Q: What does r2SCAN give for a (011̄2)-oriented AlGaPt surface (R3̄m)?
A: The surface energy σ is 1.12 J/m^2.

Q: What does r2SCAN give for a (116)-oriented AlIr₃Mn₄ surface (I4̄m2)?
A: The surface energy σ is 2.11 J/m^2.

Q: What does r2SCAN give for a (012)-oriented cobalt monosilicide surface (P2₁/c) (non-spin-polarized)?
A: The surface energy σ is 2.10 J/m^2.

Task: estimate the r2SCAN result for a (213̄7)-oriented Co₂Fe₅ surface (R3̄m).
Answer: surface energy σ 2.86 J/m^2

Q: What does r2SCAN give for a (211)-oriented BeB₂O₄ surface (Pna2₁) (remark: may be polar)?
A: The surface energy σ is 1.56 J/m^2.

Task: estimate the r2SCAN result for a (131)-oriented Co₂MnB₂ surface (Cmmm).
Answer: surface energy σ 1.91 J/m^2

Task: estimate the r2SCAN result for the (001) surface of BaSO4 (Pnma).
Answer: surface energy σ 0.41 J/m^2

Q: What does r2SCAN give for a (112)-oriented NiVSi surface (Pnma)?
A: The surface energy σ is 2.29 J/m^2.

Q: What does r2SCAN give for the (10-1) surface of Pb2ScOsO6 (C2/m)?
A: The surface energy σ is 1.00 J/m^2.

Task: estimate the r2SCAN+rVV10 result for a (101)-oriented SnCuSrLiSe₄ surface (I4̄).
Answer: surface energy σ 0.54 J/m^2

Q: What does r2SCAN give for a (112̄0)-oriented Mn₁₁V₃Nb₄ surface (P3̄m1)?
A: The surface energy σ is 2.09 J/m^2.

Q: What does r2SCAN give for a (022̄1)-oriented IrTeO₆ surface (R3̄)?
A: The surface energy σ is 0.70 J/m^2.

Q: What does r2SCAN give for a (001)-oriented Ni₉Hf₂Ge surface (P4/mmm) (non-spin-polarized)?
A: The surface energy σ is 2.32 J/m^2.

Q: What does r2SCAN+rVV10 give for a (112̄4)-oriented Au₂CaSrAs₂ surface (P3̄m1)?
A: The surface energy σ is 0.88 J/m^2.

Q: What does r2SCAN give for a (001)-oriented ScSr₂Ge surface (I4/mmm)?
A: The surface energy σ is 0.34 J/m^2.

Task: estimate the PBEsol result for a (210)-oriented CrV₃Zr₄As₄ surface (Pm).
Answer: surface energy σ 1.78 J/m^2

Q: What does r2SCAN give for a (111)-oriented OsTiBiO₆ surface (P2₁) (remark: may be polar)?
A: The surface energy σ is 0.96 J/m^2.

Q: What does r2SCAN+rVV10 give for a (210)-oriented half-Heusler MnLiAs surface (remark: perhaps lowered by a distortion)?
A: The surface energy σ is 1.08 J/m^2.

Q: What does r2SCAN+U give for a (201̄)-oriented Mn₂IF₃ surface (C2)?
A: The surface energy σ is 0.14 J/m^2.

Task: estimate the r2SCAN result for the (211) surface of CdAs2 (I4122) (remark: perhaps lowered by a distortion).
Answer: surface energy σ 0.52 J/m^2

Task: estimate the r2SCAN result for a (022̄1)-oriented Ti₇Cs₆Te₁₄ surface (R3̄).
Answer: surface energy σ 0.17 J/m^2

Q: What does r2SCAN+rVV10 give for a (101̄4)-oriented In₂CaSb₂ surface (R3̄m)?
A: The surface energy σ is 0.50 J/m^2.

Q: What does r2SCAN give for the (210) surface of YCo4Si2 (P42/mnm)?
A: The surface energy σ is 1.94 J/m^2.

Task: estimate the r2SCAN result for a (112̄0)-oriented Fe₃TiScSi surface (P6₃mc).
Answer: surface energy σ 2.29 J/m^2